DFT results

Ba3Pt3AlZn2In3 in Cm by LDA (remark: doubtful: it includes the strain energy of another functional's geometry) => mixing energy relative to BaPtZnIn and BaPtAlIn in the R3m structure -4.916 meV per atom